DFT results

Q: What does HSE06-D3(BJ) on r2SCAN+rVV10 geometries give for monolayer GaSe-type InTe on a polar monolayer of α-In2Se3-type Ga2Se3 (√3×√3 on 2×2 cells, rotated by 30°, the polar layer strained to fit, as the polar layer's dipole switches from away from GaSe-type InTe to toward it) (remark: not checked against measurements)?
A: The total-energy change per area, ΔE_tot/A is 1.16 meV/Å^2 and the variation of the out-of-plane electrostatic potential step Δφ (upper vacuum minus lower vacuum) is 2.653 V.